| Formula | Symmetry | Method | Re ε$_{r}$ at 633 nm wavelength | Imaginary permittivity ε″ at 633 nm |
|---|---|---|---|---|
| Pd$_{7}$Bi$_{2}$Te$_{2}$ | C2/m, no. 12 | r2SCAN | -1.2 | 19 |